Calculated properties

With DFT (PBEsol), we obtain for tetragonal Zr$_3$BC$_3$ in P4/mmm a lowest Γ-point phonon frequency excluding acoustic modes (imaginary reported as negative) of 136.8 cm⁻¹, a phonon resistivity ρ$_{ph}$ perpendicular to c at room temperature of 24.59 μΩ·cm, a phonon resistivity ρ$_{ph}$ parallel to c at room temperature of 42.22 μΩ·cm, an electron-phonon interaction constant lambda of 0.467 and a mean free path of electrons at room temperature of 8.509 nm.
With PET-MAD-S 1.6 (machine-learned potential), we obtain for cubic AgCa$_2$Sb in Fm-3m a K$_0$ of 40 GPa.
Calculations on LaCN2Br in P21/m (on the lattice of LaCN2Cl) with r2SCAN50 yield a computed lowest direct band-gap energy E$_{dir}$ of 7.680 eV.
With r2SCAN meta-GGA, we obtain for monoclinic Sn$_3$Pb$_2$HgTe$_6$ in C2/m a mean distance between the mercury site and the 6 closest atoms of 3.195 Å.
Calculations on hexagonal VNbCN in P-6m2 with AM05 yield a DOS within ~0.2 eV of E$_F$ of 0.719 states/eV per atom, a DOS spin polarization near E$_F$ of 5.23 % and a maximum site-projected spin moment of 0.188 μ_B.
With DFT (PBEsol), we obtain for tetragonal Pb$_3$SnS$_8$ in P422 a formation energy per atom of -0.33 eV/atom.
Calculations on tetragonal RuIrCaGe$_2$ in I-4m2 with vdW-DF3-opt1 yield a formation energy per atom of -0.63 eV/atom.
With HSE06 hybrid DFT, we obtain for Be2Zn3SSe4 in R3m (at 6 GPa) a computed E$_g$ of 3.10 eV.
Calculations on Cu2SiS3 in Cmc21 (-1% biaxial strain in the (001) plane) with DFT (PBEsol) yield a volume of 16.8 Å3/atom.
With BLYP, we obtain for MnTiF6 in R-3 (remark: doubtful: it includes the strain energy of another functional's geometry) a formation energy per atom of -3.28 eV/atom.
With vdW-DF-C09, we obtain for tetragonal CdNi$_2$Pt$_3$ in P4/mmm a DOS within ~0.2 eV of E$_F$ of 1.184 states/eV per atom, a DOS spin polarization near E$_F$ of -35.12 % and a maximum site-projected spin moment of 0.580 μ_B.
Calculations on Pb4SeTe3 in P4/mmm with r2SCAN meta-GGA yield a volume of 33.6 Å3/atom.
Calculations on NaScTiPbO6 in R3 with DFT (PBEsol) yield a single-crystal elastic constant C44 of 53.02 GPa, a highest phonon frequency at q = 0 for the cell used in the calculation of 692.5 cm⁻¹, a formation energy referenced to the R3 phases of NaScPb$_2$O$_6$ and NaScTi$_2$O$_6$ of 7.282 meV/atom, a ν$_{VRH}$ of 0.304, a polycrystalline longitudinal elastic wave velocity v$_l$ of 6.134 km s⁻¹ and a v$_t$ (polycrystal) of 3.253 km s⁻¹.
With DFT (PBEsol), we obtain for Mg2Cd3Se5 in I-4m2 (+0.5% biaxial strain in the (001) plane) a computed E$_g$ of 1.20 eV.
With DFT (PBEsol), we obtain for Sr2CN2F2 in P-3m1 (-0.5% uniaxial strain along [1-100]) a lowest Γ-point phonon frequency excluding acoustic modes (imaginary reported as negative) of 70.44 cm⁻¹.
Calculations on rhombohedral Sr$_2$AsI in R-3m with DFT (PBEsol) yield a computed lowest direct band-gap energy E$_{dir}$ of 1.472 eV.